Calculated properties

Calculations on C₈H₂₆Al₂N₄ in P-1 with r2SCAN+D3(BJ) yield a distance from Al to its farthest first-shell neighbor of 1.589 Å.